First-principles data

HSE06 hybrid DFT run on Fe2B3 [Cmcm] (remark: doubtful) finished: formation enthalpy = -0.1 eV per atom
r2SCAN meta-GGA run on Sc9Al3N2 [P-3m1], at p = 4 GPa finished: relative volume variation = -3.955 %
r2SCAN meta-GGA run on Au3Al [Immm] (remark: doubtful: two programs disagree under PBEsol) finished: n(193 nm) = 1.558
HSE06 hybrid DFT run on AgIn3Sb3 [I4mm] (remark: doubtful: it includes the strain energy of another functional's geometry) finished: formation enthalpy = 0.1 eV per atom
HSE06 hybrid DFT run on Zr2FeIr2CoAl2 [P-4m2], +0.5% uniaxial strain parallel to [001] finished: calculated band gap E_g = 0.0 eV
WC run on Ta5Fe [P4/mmm] finished: total magnetic moment per atom = 0.1 Bohr magnetons per atom
r2SCAN meta-GGA run on VZnGa [P63/mmc] finished: calculated band gap E_g = 0.0 eV
HSE06 hybrid DFT run on Pb5CdSeTe5 [P3m1] finished: cell volume per atom = 33 A^3/atom
r2SCAN+SOC run on C8H8Br4 [P21/c], at 2 GPa finished: calculated band gap E_g = 3.5 eV
N12 run on Ta2CoPt2CuAl2 [P-4m2] finished: electronic density of states near the Fermi level (within about 0.2 eV) = 0.640 states/eV per atom, electron spin polarization in an energy window around E_F = -45.11 %, maximum site-projected spin moment = 0.932 μB
r2SCAN meta-GGA run on BaZnCu2P2 [P-3m1] finished: electronic density of states near the Fermi level (within about 0.2 eV) = 0.076 states/eV per atom
rev-vdW-DF2 run on HfTaSnTe6 [P3m1] finished: cell volume per atom = 30 A^3/atom
DFT (PBEsol) run on KVCl6 [F-43m], -2% uniaxial strain parallel to [111] (remark: doubtful) finished: electron band mass = 1.50 m0
HSE06 hybrid DFT run on MgCd3S2Se2 [R3m] finished: calculated lowest direct bandgap = 1.307 eV
MS1 run on NaAc2FeSe6 [Fm-3m] finished: total magnetic moment per atom = 0.3 Bohr magnetons per atom
HSE06 hybrid DFT run on Bi12HfO20 [I23], ε_biax = +1.2% in the (001) plane finished: calculated lowest direct bandgap = 3.878 eV